compound & system & method & remark & result \\
\hline
pristine W(110) & reaction HfCp(NMe2)3 → Hf(C5H5)(NMe2)2* + NMe2* (HfCp(NMe2)3 = (cyclopentadienyl)tris(dimethylamido)hafnium) at a full inhibitor layer of butanethiol (bound by BuSH → C4H9S* + ½ H2; 6.1 per nm²), less one molecule per cell,, 1.48 nm² cell, gas at 10 Pa & transition-state theory on rev-vdW-DF2//r2SCAN+rVV10 & not checked against measurements; from a constrained structure, not a true saddle; the reference layer relaxed to a lower form; with estimated vibrations & lg(k/s⁻¹) for the reaction starting from the adsorbed state, 250 °C -51.3 \\
GaN(0001) with 3/4 ML OH and 1/4 ML H2O on the top-layer Ga atoms & reaction O-H* + MoO2Cl2 → O-MoO2Cl* + HCl, 1.05 nm² cell, gas at 10 Pa & transition-state theory on ωB97M-V//r2SCAN+rVV10 & r2SCAN+rVV10 missed its lab check on sticking probabilities; a lower path may exist; includes a rearrangement of the surface; other bonds change too; the polar slab has an unscreened field; the slab has a lower form & log10(r_net / s⁻¹) per site at 150 °C, competing reactions neglected -0.7; log10(r_net / s⁻¹) per site at 250 °C, competing reactions neglected 0.0; log10(r_net / s⁻¹) per site at 350 °C, competing reactions neglected -0.5; log10(r_net / s⁻¹) per site at 450 °C, competing reactions neglected -0.8 \\
OH-terminated amorphous HfO2 (6.7 OH nm⁻²) & GeCl4 adsorbed, 1.19 nm² cell & r2SCAN+rVV10 & one patch of a glass that a learned potential made & Δμ per cell on adsorption (positive for positive end outward) -0.87 e Å; ΔZPE for adsorption 0.06 eV; ΔS_ads^harm at 250 °C, 1 bar -188 J/(mol K) \\
bare TiN(100) slab & reaction MoCl5 → MoCl4* + Cl* at a full inhibitor layer of 1,2-ethanedithiol (bound by ethanedithiol → C2H5S2* + ½ H2; 3.4 per nm²), 1.78 nm² cell & r2SCAN+rVV10 & not checked against measurements; other bonds change too; the inhibitors move aside, over an unknown barrier; the reference layer relaxed to a lower form; the top may be a constrained point on the way into the layer & transition-state energy relative to the separated reactants -1.57 eV; ΔE‡ shift of the TS level by the inhibitor (inhibited − uninhibited, best site on each) 4.06 eV \\
OH-terminated amorphous SiO2 (4.1 OH nm⁻²) & H2O adsorbed on a full inhibitor layer of butyltrihydroxysilane (bound by Si(nBu)(OH)3 + H* → SiC4H11O2* + H2O; 2.8 per nm²), 1.45 nm² cell & transition-state theory on r2SCAN+rVV10 & this method missed its lab check on layers' densities and losses; one patch of a glass that a learned potential made; the slab has a lower form & Arrhenius Ea for molecular desorption at 250 °C 0.72 eV; log10 of the desorption prefactor of the molecularly adsorbed species in s⁻¹ at 250 °C 16.0; lg(k_des/s⁻¹), molecular desorption, T = 150 °C 7.5; lg(k_des/s⁻¹), molecular desorption, T = 250 °C 9.1; lg(k_des/s⁻¹), molecular desorption, T = 350 °C 10.2; lg(k_des/s⁻¹), molecular desorption, T = 450 °C 11.0 \\
a-Ta2O5 at 4.7 OH nm⁻² with surface-bound O-Mo(PhEt)(PhEt·H)* from the bis(ethylbenzene)molybdenum + O-H* step that moves H onto a PhEt ring & reaction Mo(PhEt)(PhEt·H)* + H2 → MoH(PhEt)* + PhEt·H2, 1.27 nm² cell & optB88-vdW//r2SCAN+rVV10 & not checked against measurements; one patch of a glass that a learned potential made; the precursor's own reaction is doubtful; the reference surface isn't in its lowest form; the slab has a lower form; the surface rearranged as it relaxed & reaction energy before product desorption, relative to the separated reactants 0.19 eV; reaction energy from the separated reactants to the separated products 0.48 eV; desorption energy of the gaseous by-product 0.29 eV \\
pristine Ru(0001) & reaction Mn(EtCp)2 → C14H17Mn* + H* (by C-H scission; Mn(EtCp)2 = bis(ethylcyclopentadienyl)manganese), 1.01 nm² cell & rev-vdW-DF2//r2SCAN+rVV10 & r2SCAN+rVV10 missed its lab check on barriers; crowded by its periodic images; the adsorbed molecule has a nearly broken bond & energy barrier with respect to the adsorbed state 0.27 eV \\
pristine Cu(111) & reaction HfI4 → HfI3* + I* at a full inhibitor layer of butylphosphonic acid (bound by BuPO3H2 → PC4H10O3* + ½ H2; 5.4 per nm²), 1.48 nm² cell & r2SCAN+rVV10 & a surface atom is drawn up, over an unknown barrier; an inhibitor lifts off the surface, over an unknown barrier; an unconfirmed saddle; includes a rearrangement of the surface; the inhibitors move aside, over an unknown barrier & Bader partial charge on the reacting Cu atom in the transition-state structure 0.77 e; Bader partial charge on the reacting Hf atom in the transition-state structure 2.21 e; Bader partial charge on the reacting I atom in the transition-state structure -0.68 e \\
H-terminated Si0.5Ge0.5(100)-(2×1) (one H per dimer atom) & MoOCl4 adsorbed, 1.22 nm² cell & HSE06-D3(BJ)//r2SCAN+rVV10 & not checked against measurements; an electron probably moves on adsorption; its electronic state is in doubt; one random arrangement of the alloy & molecular E_ads, negative for exothermic adsorption -1.01 eV \\
amorphous RuO2 film on Ru(0001) bearing 3.8 OH/nm² (model of the native oxide on Ru) & bis(ethylcyclopentadienyl)ruthenium adsorbed on a full inhibitor layer of pyridine (bound by pyridine → pyridine*; 1.9 per nm²), 1.57 nm² cell & transition-state theory on rev-vdW-DF2//r2SCAN+rVV10 & not checked against measurements; its electronic state is in doubt; one patch of a glass that a learned potential made; the reference layer relaxed to a lower form; with estimated vibrations & Arrhenius Ea for molecular desorption at 250 °C 0.84 eV; lg(k_des/s⁻¹), molecular desorption, T = 150 °C 8.3; lg(k_des/s⁻¹), molecular desorption, T = 250 °C 10.2; lg(k_des/s⁻¹), molecular desorption, T = 350 °C 11.5 \\
amorphous Si3N4 surface with 4.3 NH2 nm⁻² and 4.3 NH nm⁻² & reaction Mo(CO)6 → MoC6O6(NH2)* (in which the surface's Si-N bond parts, with what it took from the surface in brackets) at a full inhibitor layer of octylphosphonic acid (bound by OctPO3H2 + NH2* → PC8H18O3* + NH3; 4.3 per nm²), 1.16 nm² cell & r2SCAN+rVV10 & not checked against measurements; from a constrained structure, not a true saddle; its edge-sharing tetrahedra may be unusually reactive; one patch of a glass that a learned potential made; other bonds change too; the slab has a lower form & transition-state energy relative to the separated reactants 7.52 eV; energy barrier with respect to the adsorbed state 8.01 eV; ΔE‡ shift of the TS level by the inhibitor (inhibited − uninhibited, best site on each) 6.53 eV \\
Mo(110)-(2×1)-O (0.5 ML, threefold hollow sites) & reaction MoO2Cl2 → MoO2Cl* + Cl* at a full inhibitor layer of (dimethylamino)trimethylsilane (bound by SiMe3(NMe2) → SiC3H9* + C2H6N*; 1.1 per nm²), less one molecule per cell,, 1.82 nm² cell, gas at 10 Pa & transition-state theory on rev-vdW-DF2//r2SCAN+rVV10 & not checked against measurements; an unconfirmed saddle; the product can fall back, so it assumes a further step that takes 1 s; with estimated vibrations & log10(r_net / s⁻¹) per site at 250 °C, competing reactions neglected -1.3; log10(r_net / s⁻¹) per site at 400 °C, competing reactions neglected -1.2; log10(r_net / s⁻¹) per site at 550 °C, competing reactions neglected -1.7 \\
AlN(0001), with NH2 on three in four of the top Al atoms and NH3 on the rest, carrying the product of Mo(C6H6)2 → Mo(C6H6)* + C6H6 & H2 adsorbed, 1.00 nm² cell, gas at 10 Pa & transition-state theory on rev-vdW-DF2//r2SCAN+rVV10 & not checked against measurements; the polar slab has an unscreened field; the precursor's own reaction is doubtful & log10 of the equilibrium fractional coverage by the intact molecule at 250 °C, ignoring reactions -6.4 \\
hydroxylated hexagonal La2O3(0001) (10.0 OH/nm²) & reaction Ru(tmm)(CO)3 → RuC7H6O3* (in which the surface's O-H bond parts; Ru(tmm)(CO)3 = tricarbonyl(trimethylenemethane)ruthenium) at a full inhibitor layer of aniline (bound by aniline + OH* → C6H6N* + H2O; 3.3 per nm²), less one molecule per cell,, 1.20 nm² cell & r2SCAN+rVV10 & not checked against measurements; the slab has a lower form; the surface has many forms, and lower ones may exist & transition-state energy relative to the separated reactants 0.19 eV; energy barrier with respect to the adsorbed state 0.99 eV; ΔE‡ shift of the TS level by the inhibitor (inhibited − uninhibited, best site on each) 0.38 eV \\
pristine cubic TaN(100), distorted & reaction HfCp(NMe2)3 → Hf(C5H5)(NMe2)2* + NMe2* (HfCp(NMe2)3 = (cyclopentadienyl)tris(dimethylamido)hafnium), 1.54 nm² cell & optB88-vdW//r2SCAN+rVV10 & r2SCAN+rVV10 missed its lab check on barriers; a structure isn't fully relaxed; includes a rearrangement of the surface; its electronic state is in doubt; the ideal slab's distortion is peculiar to this cell & energy barrier with respect to the adsorbed state 0.53 eV \\
OH-terminated amorphous Al2O3 (7.2 OH nm⁻²) & H2 adsorbed on a full inhibitor layer of 1-octanethiol (bound by OctSH + OH* → C8H17S* + H2O; 4.5 per nm²), 1.11 nm² cell, gas at 10 Pa & transition-state theory on optB88-vdW//r2SCAN+rVV10 & r2SCAN+rVV10 missed its lab check on layers' densities and losses; one patch of a glass that a learned potential made; the slab has a lower form & log10 of the equilibrium fractional coverage by the intact molecule at 250 °C, ignoring reactions -8.9 \\
bare C54-TiSi2(001) & reaction C5H7O2* + H2O → Hacac + OH* at a full inhibitor layer of acetylacetone (enol) (bound by Hacac → C5H7O2* + H*; 2.6 per nm²), 1.57 nm² cell, gas at 10 Pa & transition-state theory on r2SCAN+rVV10 & this method missed its lab check on layers' densities and losses; includes a rearrangement of the surface; the slab has a lower form & Arrhenius Ea of the reaction from the adsorbed state at 250 °C 0.62 eV; log10 of the pre-exponential factor for the reaction from the adsorbed state in s⁻¹ at 250 °C 13.9; lg(k/s⁻¹) for the reaction starting from the adsorbed state, 250 °C 8.0 \\
pristine Ta(110) & reaction MoF6 → MoF4* + F* + F* (in which further bonds part too), 1.23 nm² cell & rev-vdW-DF2//r2SCAN+rVV10 & r2SCAN+rVV10 missed its lab check on barriers; a higher saddle may lie on the way; a lower path may exist; from a constrained structure, not a true saddle; its electronic state is in doubt; other bonds change too; the adsorbed molecule has a nearly broken bond; the path was followed in a higher electronic state & energy barrier with respect to the adsorbed state 0.01 eV \\